DFT results

## As3HfSc2 (I4/mmm, #139)
DFT (r2SCAN) results
unscreened Drude ħω_p: 4.46 eV
lowest bulk plasmon energy: 18.19 eV
solar absorptance at zero transmittance: 57 %
light transmittance τv of a 10 nm layer: 37 %
width of the hyperbolic region: 0.00 eV
avg. Im ε_inter for λ from 800 to 2500 nm: 7.2

## AmCe4O9 (Imm2, #44)
r2SCAN+U results
absolute value of the spin moment μS at the Am site (SOC included): 5.09 μB
net spin magnetic moment including spin–orbit interaction: 6.78 μB per formula unit

## NiTi (Pnma, #62)
DFT (r2SCAN) results
minimum titanium–nickel bond distance d_min: 2.48 Å

## LaNi2Si (Cmcm, #63)
DFT (r2SCAN) results
average Bader volume of La: 20.9 Å³
average Bader volume of Ni: 16.2 Å³
average Bader volume of Si: 15.6 Å³